Calculated properties

[HSE06+D3] BS3W (space group R3m): calculated band gap = 1.6 eV
[DFT-r2SCAN] neodymium digermanate (Nd2Ge2O7) (space group Fd-3m) (remark: 4f levels left out): calculated band gap = 3.3 eV